Computed values

formula; case; theory; remark; lower limit of the common logarithm of the W(110)-to-SiO2 uptake-rate ratio at 150 °C; lower limit of the common logarithm of the W(110)-to-SiO2 uptake-rate ratio at 250 °C; lower limit of the common logarithm of the W(110)-to-SiO2 uptake-rate ratio at 350 °C; upper limit of log10 of the uptake rate on W(110) over that on SiO2 at 150 °C; upper limit of log10 of the uptake rate on W(110) over that on SiO2 at 250 °C; upper limit of log10 of the uptake rate on W(110) over that on SiO2 at 350 °C
pristine W(110) compared to a-SiO2 with a surface OH density of 4.1 per nm²; "initial uptake of HfCl4 after the inhibitor thiophene (100 Pa; a full layer wherever it stays), precursor pressure at the surface 10 Pa"; transition-state theory on rev-vdW-DF2//r²SCAN+rVV10 (no better than guessing on published processes); "this method missed its lab check on sticking probabilities; first steps on ideal surfaces, not a film's selectivity; one patch of a glass that a learned potential made; the limits are for a further step that takes 1 s or no time; the slab has a lower form; this approach missed its lab check on selectivity; uptake on W(110) is rough"; -13.3; -13.8; -13.8; -0.5; -0.8; -0.7